Computed values

CuAl2 (P-3m1, no. 164) (uniaxially strained by +1.5% along [1-100], zero transverse strain) was studied in PBEsol (remark: without LO-TO splitting), where its top zone-centre optical mode equals 340 1/cm.
Hg4TeSeS2 (Cm, no. 8) was studied in Stillinger-Weber (force field), where its cell volume per atom equals 28 Å^3/atom.